Calculated properties

## K2AuScCl6 (Fm-3m, cubic)
PBEsol results
directional harmonic mean hole mass ⟨1/mh*⟩⁻¹: 0.731 mₑ

## Pb2CaWO6 (Fm-3m, cubic)
LDA results
remark: doubtful
electron effective mass: 0.29 mₑ

## Ga2O3 (P-4m2, tetragonal)
PBEsol results
theoretical density: 5.511 g/cm^3
average distance from each atom to its closest neighbor: 2.022 angstrom
a-axis lattice constant: 3.413 angstrom
c: 4.848 angstrom
average of the 6 shortest interatomic distances from the Ga site: 2.057 angstrom
expt.: Ga2O3 (alpha, R-3c): density = 6.44 g/cm³

## SnSiO4 (Cmmm), -1% biaxial strain in the (001) plane
PBE results
elastic strain energy: 2.476 meV/atom
mean biaxial stress (tension positive): -3.964 GPa

## Cu2MgSiO4 (P-3m1, trigonal)
optB88-vdW results
remark: doubtful: it includes the strain energy of another functional's geometry
enthalpy of formation: -1.57 eV/atom

## Fe3Co4Ni2Ge3 (P-3m1, trigonal), same cell size and shape as Fe3Co4Ni2Si3
PBE results
net magnetic moment μ: 1.11 μB/atom

## In3Al4P3As4 (R3m, rhombohedral), at 1.5 GPa
PBEsol results
electron effective mass: 0.36 mₑ

## CdMgC2S6 (R-3, rhombohedral)
r²SCAN results
electron effective mass: 0.54 mₑ